Computed values

Q: What does r²SCAN+rVV10 give for Bi2Sn2Se5 (C2/m, monoclinic)?
A: The D_calc is 6.61 g/cm^3, the energy relative to competing phases is 32 meV per atom and the cohesive energy per atom is 3.26 eV atom⁻¹.
As measured, Bi2Sn2Se5 (orthorhombic) has a density of 6.7046 g/cm³ (calculated from X-ray cell).

Task: estimate the r2SCAN result for Nb2Pd (P-3m1, trigonal).
Answer: D_calc 9.53 g/cm^3, energy relative to competing phases 299 meV per atom, cohesive energy per atom 5.60 eV atom⁻¹ and total density of states (TDOS) at E_F 1.49 per eV per atom